DFT results

DFT (r2SCAN) predicts that wolframite-type ScTaO4 has an average distance between Sc and its 8 nearest neighbours of 2.397 Å.